First-principles data

Calculations on gallium-doped germanium grown at 900 °C with a dopant concentration of 10^20.25 cm⁻³ with r2SCAN (remark: in holes, at the solubility limit) yield a base-10 logarithm of the doping limit per cm³ of 20.94.